Computed values

crystal	symmetry	case	functional	remark	result
Al3Ir	P63/mmc	Al on Ir's site paired with one Ir vacancy	RPBE + transition-state theory with r2SCAN vibrations	the same calculation in r2SCAN missed its lab check on diffusion in compounds; its lowest form is Al vacancy plus 2 × Al on Ir's site; a lower path may exist; may depend on the cell's size; may not be converged with the cell's size; the crystal distorts easily, so it may depend on the cell; an unusually large prefactor, for which the harmonic approximation is untested	log10 of the defect diffusion coefficient along the c axis in cm²/s at 300 °C -29.0
orthorhombic (Pca2_1) Hf₀.₅Zr₀.₅O₂(001) ferroelectric capacitor with Ti-terminated TiN(111) electrodes at zero bias	-	8 cation planes thick, ordered alloy, rock-salt TiN strained to fit the film, single domain, polarization counted from cubic fluorite, with Ga in place of all the outermost cations and 1/2 O removed for each outermost cation at its top interface, at the bottom electrode	LDA on r2SCAN+rVV10 geometries	the same calculation in r2SCAN+rVV10 missed its lab check; an interface reacted; includes any change in the interface's bonding	change in electron Schottky barrier height on polarization reversal (P away from minus toward the electrode) 0.55 eV
bare rutile TiO₂(110)	-	ordered monolayer of the amine C18H39N (R-NH2 → RNH2*, R = octadecyl), 2.61 molecules per nm², 1 per cell	rev-vdW-DF2	this kind of calculation missed its lab check; sensitive to the slab's thickness	monolayer thickness d between the uppermost atoms of the uncoated substrate and of the molecules, neglecting H 11.3 Å
NbI₅ adsorbed on I-precovered (5.2 nm⁻²) Si-terminated NbSi₂(101̄2)	-	1.53 nm² cell	rev-vdW-DF2	it may split as it lands	net atoms-in-molecules (AIM) charge of the adsorbate -0.28 e; work function shift upon adsorption 0.26 eV; harmonic ν_max of the adsorbate 246 1/cm
amorphous In-Ga-Zn-O (In:Ga:Zn = 1:2:1)	-	O atom (bonded to 1 In and 2 Ga; 2.88 Å from the defect) at an O vacancy holding one H (charge +1; as H on metal; the missing O was bonded to 1 In and 2 Ga; nearest metals Ga at 1.8 Å, In at 2.3 Å, Zn at 2.8 Å, Zn at 2.8 Å and Zn at 3.1 Å)	LAK on r2SCAN geometries	such values missed their lab check; a learned potential made the glass	nuclear quadrupole coupling constant C_Q of ¹⁷O 5.66 MHz
interstitial C near the a-Al₂O₃/a-InGaZn₄O₇ interface	-	1.3 Å into the amorphous Al2O3 from interface 2, bonded to 2 O + 1 Zn at charge +2, bonded to 1 Al + 1 In + 2 O at charge 0	TASK	one site in one model; includes a wider rearrangement of the stack; not converged with the cell's size; its depth differs with its charge; the same calculation in HSE06 missed its lab check	U_eff (q = +1) -0.64 eV
amorphous In-Ga-Zn-O (In:Ga:Zn = 3:1:2)	-	O atom (bonded to 2 In and 1 Ga; to 3 In and 1 Ga without the defect; 1.62 Å from the defect) at interstitial H (charge +1; as a hydroxyl; nearest metals In at 2.5 Å, Ga at 2.5 Å, In at 2.6 Å, In at 2.7 Å and Zn at 2.8 Å)	LAK on r2SCAN geometries	such values missed their lab check; a learned potential made the glass	nuclear quadrupole coupling constant C_Q of ¹⁷O 2.49 MHz
OH/H-terminated Ge(100)-(2×1), one of each per dimer, with all OH groups on the same side of the dimer row	-	reaction O-H* + TiCl4 → O-TiCl3* + HCl (first ligand exchange), 1.28 nm² cell	r2SCAN+rVV10	this method missed its lab check on barriers	activation energy from the adsorbed state 0.73 eV; ETS relative to separated reactants -0.46 eV; Ea,rev (from adsorbed products) 0.33 eV; max(Ej − Ei) over all states i and later states j of the reaction path, including the desorbed state 0.73 eV
bilayer of GaSe-type GaInS2 (S-Ga-In-S from the bottom) on GaSe in AbbA CaaC stacking	-	sites lettered from the bottom, anions in capitals, strained to a common lattice	r2SCAN+rVV10	not checked against measurements	highest valence-band energy minus the top-side vacuum energy, at 0.14 of the way from the Γ point to the K point -6.288 eV; contribution of layer 1 from the bottom to the valence band maximum 70 %; contribution of layer 2 from the bottom to the valence band maximum 30 %; CBM at Γ vs. vacuum (top surface) -4.480 eV; projected weight of the lowest-energy conduction band state on layer 1 from the bottom 10 %; projected weight of the lowest-energy conduction band state on layer 2 from the bottom 90 %
silicon (Si)	-	S at a substitutional site, neutral	HSE06 hybrid DFT	rough, as its electronic state depends on the k-points	radial distance R of the 4 nearest Si atoms from S 2.45 Å
the reaction CHC* + O* → C2* + OH* on Ir(100)	-	-	harmonic transition-state theory on RPBE//rev-vdW-DF2	-	log10 of the forward rate coefficient in s⁻¹ per surface site at 200 °C, for unit coverages of the reactants 0.6; log10 of the forward rate coefficient in s⁻¹ per surface site at 300 °C, for unit coverages of the reactants 2.8; log10 of the forward rate coefficient in s⁻¹ per surface site at 400 °C, for unit coverages of the reactants 4.3; log10 of the backward rate constant in site⁻¹ s⁻¹ at 300 °C and unit coverages 9.3
a-Ga-Zn-O (cation ratio Ga:Zn = 1:2)	-	Zn atom (bonded to 4 O; 2.80 Å from the defect) at interstitial H (charge -1; as a hydroxyl; nearest metals Ga at 2.4 Å, Ga at 2.5 Å, Zn at 2.8 Å, Ga at 2.8 Å and Zn at 3.3 Å)	r2SCAN meta-GGA	such values missed their lab check; a learned potential made the glass; it may ionize in a larger cell; metals trap two of the electrons, and in HSE06 such forms are almost never as stable as charge +1; includes a lasting rearrangement of the glass	⁶⁷Zn quadrupolar coupling constant C_Q -22.0 MHz; quadrupole asymmetry parameter η 0.86
gaseous Sb(OEt)2	-	name: diethoxoantimony	G0W0@ωB97X-D3(BJ)//ωB97X-D3(BJ)	not checked against measurements	binding energy of occupied level 7 counted down from the HOMO, degenerate levels counted once 11.2 eV; binding energy of occupied level 8 counted down from the HOMO, degenerate levels counted once 12.4 eV; binding energy of occupied level 9 counted down from the HOMO, degenerate levels counted once 12.7 eV; binding energy of occupied level 10 counted down from the HOMO, degenerate levels counted once 13.3 eV; binding energy of occupied level 11 counted down from the HOMO, degenerate levels counted once 13.9 eV; binding energy of occupied level 12 counted down from the HOMO, degenerate levels counted once 14.3 eV
SiH₃N(CH₃)₂* → SiH₂N(CH₃)₂* + H* on Si-terminated C54-TiSi₂(111) with 13.2 F/nm² preadsorbed	-	1.36 nm² cell	rev-vdW-DF2	this method missed its lab check on clean surfaces' barriers; the layer has a lower arrangement that the search missed; the barrier may be too high, as the path starts above the reactants' lowest state; the surface itself rearranges; counts from the reactant's rearranged layer; the top may be too high, as its layer is in a higher form than the reactant's; the search may have missed a lower arrangement of the layer; may include a further rebuilding of the surface; the layer is metastable; the clean surface's value is doubtful	ETS(covered) − ETS(clean), both relative to the gas phase 0.64 eV
alpha-alumina	-	Mo atom occupying an Al lattice site, charge 0, spin 3/2, about C3 symmetry, nucleus: Al with 6 O at 1.84 to 1.98 Å, 3.53 Å from the atom with the most spin, mean of 3 alike	r2SCAN on HSE06 geometries	the isotropic part lacks core polarization	a_iso(²⁷Al) 4.63 MHz; ²⁷Al dipolar hyperfine coupling b (A∥ = a_iso + 2b) 0.61 MHz
gas-phase reaction Ru(cyclo[CHCHCHCHN])(EtCp) + Si(NH2)4 → Ru(cyclo[CHCHCHCHN])(NHSi(NH2)3) + EtCpH	-	second reactant: a molecular model of an amino group; surface modeled: silicon nitride; EtCpH: 1-ethylcyclopentadiene	PW6B95-D3(BJ)//ωB97X-D3(BJ)	not checked against measurements; the new group bends back onto the metal, which a surface may not allow	H(products) − H(reactants) at 298 K 200.9 kJ/mol
clean AlN(11-20)	-	neutral Mg atom on Al's site, 1.07 nm² cell	HSE06-D3(BJ)//r2SCAN+rVV10	r2SCAN+rVV10 missed its lab check; a state is metallic, and so sensitive to the k-mesh; its electronic state is in doubt	segregation energy to the third atomic layer referenced to the fifth, negative if favourable -0.15 eV
Al₃GaP₄	P4̄3m	Mn atom occupying a Ga lattice site, an ordered alloy, with the pure elements as reservoirs	r2SCAN with HSE06 band edges	not checked against measurements	formation energy with the Fermi level at midgap 0.69 eV; ground-state defect charge for EF − EV = Eg/2 -1 e
HCl(ads) → Cl(ads) + H(ads) on Al/Co-terminated CoAl(110) with a preadsorbed Cl coverage of 7.7 nm⁻²	-	0.91 nm² cell	r2SCAN+rVV10//rev-vdW-DF2	not checked against measurements; the slab's lower magnetic state isn't used	ΔE of reaction with adsorbates at infinite separation -1.36 eV
CH₃O* on Al/Cu-terminated θ-CuAl₂(101)	-	1.41 nm² cell	rev-vdW-DF2	the surface itself rearranges	work function at an adsorbate density of 4.3 nm⁻² 3.17 eV; mean Bader charge per adsorbate at 4.3 per nm² -0.91 e; work function at an adsorbate density of 5.7 nm⁻² 3.21 eV; mean Bader charge per adsorbate at 5.7 per nm² -0.89 e; work function at an adsorbate density of 8.5 nm⁻² 2.65 eV; mean Bader charge per adsorbate at 8.5 per nm² -0.89 e
4H-SiC(0001) surface with each topmost Si atom terminated by one H	-	band of the antisymmetric C-H stretch of CH3 bonded to N (the 2nd highest in wavenumber of 3 such; 3 modes per cell) at the reacting site after the step Si-H* + Hf(NMe2)4 → Si-Hf(NMe2)3* + HNMe2, 1.0 nm² cell	rev-vdW-DF2	the product may have lower forms	harmonic freq. (intensity-weighted avg.) 2992 1/cm
monoclinic ZrO2	P21/c	N on O's site next to Si on Zr's site, in its lowest form at each charge	HSE06 hybrid DFT	the supercell may bias an open shell's anisotropy; a charge isn't stable at this strain; not checked against measurements	Fermi level above EV at which the stable charge state changes between +3 and +2, for a hydrostatic volume change of -1.5% 2.315 eV; thermodynamic transition level ε(+3/+2) relative to the valence band maximum under +2% biaxial strain in the (001) plane 2.334 eV; CTL (+3/+2) referenced to the valence band edge at +1% strain, uniaxial loading along [100] 2.296 eV
amorphous In-Ga-Zn-O (In:Ga:Zn = 10:1:1)	-	Ga atom (with a share of the trapped electrons; neighbours O at 1.85, 1.87 and 1.96 Å; nearest metal In at 2.70 Å; 1.87 Å from the defect) at an O vacancy holding one H (charge -1; as H on metal; the missing O was bonded to 3 In and 1 Ga; nearest metals In at 1.8 Å, Ga at 1.9 Å, In at 2.4 Å, In at 2.8 Å and In at 3.4 Å)	LAK on r2SCAN geometries	such values missed their lab check; a learned potential made the glass; it may ionize in a larger cell; metals trap two of the electrons, and in HSE06 such forms are almost never as stable as charge +1; the sign means little, as η is near 1	⁷¹Ga NMR quadrupolar coupling parameter C_Q 17.8 MHz; quadrupole asymmetry parameter η 0.94
conversion of adsorbed 1,3-cyclohexadiene into cyclo[CH₂CHCHCHCHCH]* and H* on Mo(110) precovered with 2.7 CH₂CHCH₂/nm²	-	1.12 nm² cell, chd: 1,3-cyclohexadiene	rev-vdW-DF2	the layer rearranges into a higher form than its reference, and a lower one may exist	C–H distance in the transition state, breaking bond 1.48 Å; imaginary frequency of the transition state (magnitude, rigid slab) 972 1/cm; q_ads(TS), net Bader charge -1.18 e; zero-point vibrational energy correction to the forward reaction barrier -0.15 eV